an extra Co atom in amorphous Sc2O3, charge +3, mean over cells' lowest sites
functional: r2SCAN
remark: this method missed its lab check; a learned potential made the glass
shortest interatomic distance from Co: 1.77 Å